Formula  Space group  Method  Average nearest-neighbor distance at the 18-coordinate Cl site [Å]
Ca₂Cl₂HgO₂  C2/m  r²SCAN  3.511